| Crystal | System | Method | Remark | Result |
|---|---|---|---|---|
| one Re atom on suspended single-layer 1T-PtS2 with a closest-spaced pair of V_S, one per face | - | HSE06+rVV10 on r2SCAN+rVV10 geometries | not checked against measurements; may not be converged; the empty opening is metastable; a lower state that displaces an atom of the sheet isn't counted | energy barrier for passing through the monolayer from its lowest-energy site 1.26 eV |
| N-decorated O vacancy near the interface of amorphous SiO2 on amorphous InGaZnO4 (interface model 2) | 0.5 Å from interface 2 on the amorphous SiO2 side | hybrid DFT (HSE06) | one site in one model; the passivant doesn't stay bonded at the defect | net magnetic moment (spin only) in charge state +5 0.00 Bohr magnetons; nearest-neighbor distance of the N atom, to O, charge state +5 1.093 Å; q_IAO(N), charge state +5 0.43 e |